amorphous Hf0.5Zr0.5O2 on an amorphous SiO2 substrate, Hf atom (bonded to 6 O at 1.96 to 2.62 Å; 4.6 Å from the defect's centre; 1.7 Å into the amorphous Hf0.5Zr0.5O2 from the interface) at interstitial H (charge +1; 1.7 Å into the amorphous SiO2 from the interface) in a stack / HSE (remark: one small model of the interface) / intrinsic-atomic-orbital (IAO) charge of Hf (ground state): 1.61 e
layer of (001)-oriented m-HfO2 with an amorphous SiO2 underlayer, Hf atom (bonded to 5 O at 1.95 to 2.12 Å; 2.1 Å from the defect's centre; 1.7 Å into the monoclinic HfO2 from the interface) at an O vacancy (charge +2; 3.5 Å into the monoclinic HfO2 from the interface) in a stack / HSE (remark: one small model of the interface; atoms move off their sites; the defect has rebonded away from its first site) / intrinsic-atomic-orbital (IAO) charge of Hf (ground state): 1.56 e